First-principles data

Formula; Symmetry; System; Method; Average nearest-neighbour interatomic distance [Å]; z_max − z_min of the slab's atomic positions [Å]; Minimum atomic pair distance r_min [Å]
(11-20) PbSnPo2 surface; R-3m; 9.2 Å thick; r2SCAN; 3.070; 7.405; 3.044